DFT results

- ordered Mg0.125Zn0.875Se in F-43m, No. 216, point defect C_i, ordered phase of the alloy: HSE06 r_min(C–Se), charge state q = +3 1.89 Å, r_min(C–Se), charge state q = +2 1.85 Å, r_min(C–Se), charge state q = +1 1.74 Å, r_min(C–Se), charge state q = 0 1.81 Å, r_min(C–Se), charge state q = -1 1.89 Å, r_min(C–Zn), charge state q = -2 1.95 Å